Computed values

Within r2SCAN+rVV10, the reaction Hf(NMe2)4 → Hf(NMe2)3* + NMe2* (dissociative adsorption) on bare rutile TiO2(110) (surface supercell of 1.15 nm²) (remark: sensitive to the slab's thickness) is found to have a ZPE(product) − ZPE(separated reactants) of -0.01 eV.
gaseous Mg(NMe2)⁺ (triplet, cation of: (dimethylamido)magnesium) was studied in ωB97X-D3(BJ) (remark: a ground state's spin is unsure), where its r(Mg-N) equals 2.117 angstrom.
Within binary-encounter-Bethe (BEB) theory on Hartree-Fock orbitals with an ωB97M-V threshold, gaseous Ta(NH2)3 (name: triamidotantalum) (remark: not checked against measurements; Hartree-Fock's electronic state may differ from DFT's) is found to have an electron-impact total ionization cross section (TICS) at 50 eV of 13.5 Å², an electron-impact total ionization cross section (TICS) at 70 eV of 13.9 Å², an electron-impact total ionization cross section (TICS) at 100 eV of 13.3 Å², an electron-impact total ionization cross section (TICS) at 200 eV of 10.5 Å², an electron-impact total ionization cross section (TICS) at 500 eV of 6.13 Å² and an electron-impact total ionization cross section (TICS) at 1000 eV of 3.71 Å².
Within LAK on r2SCAN geometries, an O atom (bonded to 1 In, 1 Ga and 2 Zn at 1.95 to 2.10 Å) in amorphous form of InGaZnO4 (quenched structure 1, no defects) (remark: such values missed their lab check; a learned potential made the glass) is found to have a ¹⁷O quadrupole coupling C_Q (eQV_zz/h) of -1.62 MHz.
Within HSE06 on r2SCAN+rVV10 geometries, a vacancy on the O sublattice at the 180° ferroelectric domain wall on (010) in polar orthorhombic (Pca2₁) Hf0.5Zr0.5O2 (with the tetragonal pattern kept and the polar layers in register, cations ordered in planes that alternate along c, at +1% biaxial strain across the polar axis, charge 0, defect at (0.25, 0.75, 0.25) of the non-polar parent's cell, 3-fold O site, one defect per 53 Å² of wall, wall moving with oxygen staying in its cation tetrahedron) (remark: not checked against measurements) is found to have a barrier to the wall stepping through the defect in the more favourable direction of 0.058 eV, a domain-wall step barrier through the defect, harder direction of 0.082 eV, an overall activation energy for the domain wall to cross the defect, easier direction of 0.300 eV, an overall DW propagation barrier across the defect site (harder direction) of 0.302 eV and an energy barrier for moving the defect-free domain wall over the same wall area of 0.206 eV.
Within r2SCAN+rVV10, Si(nPr)(OMe)3 adsorbed on β-Si3N4(0001) with 6.0 F and 6.0 NH per nm² (associative (non-dissociative) adsorption at 0.67 nm⁻²) is found to have an adsorbate charge state from Bader charge analysis (net charge, electron gain negative) of 0.05 e and an adsorption-induced vacuum level shift of -0.37 eV.
Within DFT (r2SCAN), an O atom (bonded to 4 Zn; 2.94 Å from the defect) at an O vacancy holding one H (charge +1; as H on metal; the missing O was bonded to 4 Zn; nearest metals Zn at 1.7 Å, Zn at 2.1 Å, Zn at 2.7 Å, Zn at 2.7 Å and Ga at 3.2 Å) in amorphous Ga-Zn-O with Ga:Zn = 1:5 (remark: not checked against measurements; a learned potential made the glass; without the cell's charged background, about 0.2 eV higher per unit of positive charge; with the core hole its sign may differ) is found to have an initial-state O 1s binding energy relative to the average for oxygen in the defect-free film of 0.08 eV and an initial-state chemical shift of the O 1s XPS binding energy from the same atom's defect-free value of 0.01 eV.
Within RPBE at r2SCAN's lattice, the H_i–As_Si center in 4H-SiC (4H polytype, charge 0, Cs symmetry, local vibrational mode: the 2nd highest of 3) is found to have an ω_harm of 1432 cm⁻¹.
Within rev-vdW-DF2, a 4-layer MoS2 slab with the stacking sequence AbA BcB AbA BcB (stacking order: bottom → top, anions: uppercase) (remark: not checked against measurements) is found to have a vacuum-aligned VBM (upper-side vacuum) of -5.575 eV and a CBM energy referenced to the top-surface vacuum level of -4.584 eV.
H scission step SiH3OC(CH3)(CHC(CH3)(O))* → SiH2OC(CH3)(CHC(CH3)(O))* + H* on the (211) facet of Ir was studied in harmonic transition-state theory on optB88-vdW//rev-vdW-DF2 (remark: the same calculation in rev-vdW-DF2 missed its lab check on barriers; a lower, chelated state may have been missed; it probably has a faster way to split; the saddle is mainly another motion than the bond's breaking), where its log10 of the forward rate constant in s⁻¹ at 200 °C equals 9.9, its log10 of the forward rate constant in s⁻¹ at 300 °C equals 10.2 and its log10 of the forward rate constant in s⁻¹ at 400 °C equals 10.5.
The exchange of a host Si atom with a neighboring Si vacancy in VSi2 (P6_222) (hop length 2.56 Å, hop vector (0.33, 0.65, 0) in units of the lattice vectors a, b, c) was studied in r2SCAN + a wind-force scattering model (remark: this method missed its lab check; the calculated sign isn't robust; its sign is often wrong in transition metals), where its electron-wind coefficient K = Z*_wind ρ for current along the jump (negative for a push along the electron flow) equals 6 μΩ cm.
gaseous BEt2Cl⁻ (doublet, anion of: chlorodiethylborane) was studied in ωB97X-D3(BJ) (remark: the ion is at best metastable), where its Hirshfeld charge on B equals -0.12 e, its least positive Hirshfeld charge on one ethyl ligand equals -0.30 e, its most positive Hirshfeld charge on one ethyl ligand equals -0.28 e, its Hirshfeld charge on Cl equals -0.29 e, its Hirshfeld spin density on B equals 0.62 and its lowest Hirshfeld spin population on one ethyl ligand equals 0.13.
a-SiOₓ with x = 1.5 and one extra Sn atom (charge state q = 0, lowest-energy site per supercell, averaged over supercells) was studied in HSE06 on r2SCAN geometries (remark: not checked against measurements; the glass is a bond-switching model), where its solution energy with a gas-phase Sn atom as reference equals -0.45 eV.
Within r2SCAN+rVV10, TiCl4 on the bare (110) surface of rutile GeO2 (associative (non-dissociative) adsorption at 0.93 nm⁻²) (remark: partly dissociated, with a bond stretched by over 18%; at best metastable, as a reacted form is lower in r2SCAN+rVV10) is found to have an adsorbate charge state from Bader charge analysis (net charge, electron gain negative) of 0.09 e and an adsorption-induced vacuum level shift of 0.15 eV.
Within RPBE + dilute-defect thermodynamics, PtAl2 (Fm-3m) (Al-rich by 0.2 at.%) (remark: the same calculation in r2SCAN missed its lab check on diffusion in compounds; a lower path may exist) is found to have an effective activation energy for Pt vacancy-mediated diffusion at 300 °C (formation + migration) of 3.41 eV, an Ea = E_f + Em for diffusion mediated by Al antisite-vacancy pairs at 300 °C, effective value of 2.89 eV and an Ea = E_f + Em for diffusion mediated by Pt antisite-vacancy pairs at 300 °C, effective value of 6.59 eV.
Within PBE0-D3(BJ)//ωB97X-D3(BJ), the gas-phase dissociative electron attachment e⁻ + BH(OiPr) → BH + OiPr⁻ (remark: not checked against measurements) is found to have a 0 K thermochemical threshold energy of 3.73 eV.